First-principles data

ScIn$_2$GaO$_6$ in #146 by vdW-DF2 → effective mass of electrons 0.28 m_e
Li2TaNbO6 in R-3, at 4 GPa by PBEsol → effective mass of electrons 0.62 m_e
CdHg5S6 in C2 by LDA (remark: doubtful: it relaxed to a cell whose proportions differ from the given one's by over 8%) → effective mass of electrons 0.45 m_e
Ag$_3$VO$_4$ (silver orthovanadate) in #2, +2% biaxial strain in the (001) plane by PBEsol (remark: doubtful: it relaxed to a cell whose proportions differ from the given one's by over 8%) → effective mass of electrons 1.27 m_e
KNbO$_3$ (potassium niobate) in #99, -2.25% uniaxial strain along [110], other dimensions held by WC → effective mass of electrons 0.37 m_e
Ge$_2$Si$_3$ in #12 by PBE (remark: doubtful) → effective mass of electrons 0.28 m_e
Cu$_2$InAlO$_4$ in #12 by PBEsol → effective mass of electrons 0.53 m_e
Pb3Si3N8 in R3 by PBEsol (remark: doubtful: the gap is so narrow that the bands may be inverted) → effective mass of electrons 0.13 m_e
4H-silicon carbide in #186, -1.2% biaxial strain in the (0001) plane by PBEsol → effective mass of electrons 0.34 m_e; vs measured: unstrained SiC (4H, P63mc): electron mass 0.36 m_e (conductivity)
rutile germanium dioxide by PBE → effective mass of electrons 0.21 m_e
Sr$_2$HfTiO$_6$ in #25, -1% uniaxial strain along [010] by PBE → effective mass of electrons 1.54 m_e
SiTe$_2$ (silicon ditelluride) in #122 by rev-vdW-DF2 → effective mass of electrons 0.41 m_e
GaSc$_4$N$_5$ in #166 by PBEsol (remark: doubtful: the gap is so narrow that the bands may be inverted) → effective mass of electrons 0.29 m_e
Ga$_5$AlP$_6$ in #8, +2.25% shear strain between [001] and [010] by PBE (remark: doubtful) → effective mass of electrons 0.22 m_e
Ga$_3$AlO$_6$ in #8, +1.5% shear strain between [100] and [010] by PBEsol → effective mass of electrons 0.26 m_e
InGa$_2$As$_3$ in #44, at 2 GPa by PBEsol (remark: doubtful: the gap is so narrow that the bands may be inverted) → effective mass of electrons 0.02 m_e
Pb$_4$Se$_3$Te in #99 by rev-vdW-DF2 → effective mass of electrons 0.25 m_e
As$_4$P$_3$Cl$_3$ in #7, +1.5% biaxial strain in the (001) plane by PBE+D3 → effective mass of electrons 0.51 m_e
La$_2$ScAlO$_6$ in #225 by LAK → effective mass of electrons 0.62 m_e
Sn$_3$S$_2$Se$_4$ in #156, +1.5% uniaxial strain along [1-100] by PBE+D3(BJ) → effective mass of electrons 0.30 m_e
LaLuO$_3$ (lanthanum lutetium oxide) in #11 by PBE → effective mass of electrons 1.50 m_e
brookite titanium dioxide in #61, +1% biaxial strain in the (001) plane, other dimensions held by GFN1-xTB (tight binding) (remark: doubtful) → effective mass of electrons 2.90 m_e; vs measured: unstrained TiO2 (anatase, I41/amd): electron mass 1 m_e (approximate)
NaBiO2 in R-3m, +3% biaxial strain in the (10-10) plane by PBE → effective mass of electrons 0.34 m_e
H$_2$S (hydrogen sulfide) in #102 by r2SCAN+D3(BJ) → effective mass of electrons 0.75 m_e
PtTe$_2$ (platinum ditelluride), two-dimensional (2D) nanosheet, +1.5% uniaxial strain along a shortest lattice vector by PBE+SOC (remark: doubtful) → effective mass of electrons 0.21 m_e
orthorhombic cadmium stannate by PBEsol → effective mass of electrons 0.13 m_e; vs measured: Cd2SnO4 (phase not stated): electron mass 0.22 m_e (film, 2.8e+20 carriers per cm³, degenerate n-type, varies with carrier density)
In$_8$GeSiO$_{16}$ in #2 by TPSS → effective mass of electrons 0.22 m_e
CaSnO$_2$ in #99 by LDA → effective mass of electrons 0.35 m_e
TiSiO$_4$ (titanium orthosilicate) in #5 by r2SCAN (remark: doubtful) → effective mass of electrons 6.44 m_e
MgZn$_5$O$_6$ in #156, -1.5% uniaxial strain along [1-100] by PBEsol → effective mass of electrons 0.18 m_e
ScTaO$_4$ (scandium tantalate) in #7, at 6 GPa by TPSS → effective mass of electrons 1.32 m_e
Hf2GeSiO8 in I-4m2 by PBEsol → effective mass of electrons 0.56 m_e